| formula | space group | theory | remark | surface energy σ [J/m2] |
|---|---|---|---|---|
| CuInSnSe4(213) surface | I-4 | r2SCAN+rVV10 | may be polar | 0.6 |